Computed values

At the DFT-r2SCAN level, LaYGe₂ (space group Amm2, no. 38) (remark: doubtful: two programs disagree under PBEsol) shows a mean distance d_avg of the 2 nearest atoms from the Ge site of 2.702 Å.